DFT results

GLLB-SC gives monoclinic Si₂GeO₆ (space group C2, monoclinic) (+3.6% biaxial strain in the (001) plane) a theoretical smallest direct gap of 7.831 eV.